Q: What does r²SCAN give for monoclinic Ir₂Ni₄Fe (C2/m)?
A: The stiffness coefficient c11 is 370 GPa, the stiffness coefficient c12 is 199 GPa, the stiffness coefficient c13 is 140 GPa, the stiffness coefficient c22 is 326 GPa, the stiffness coefficient c23 is 191 GPa and the stiffness coefficient c33 is 371 GPa.

Task: estimate the r²SCAN result for hexagonal Fe₃MnZr₂ (P6₃/mmc).
Answer: stiffness coefficient c11 256 GPa, stiffness coefficient c12 86.4 GPa, stiffness coefficient c13 60.6 GPa, stiffness coefficient c33 231 GPa and stiffness coefficient c44 67.2 GPa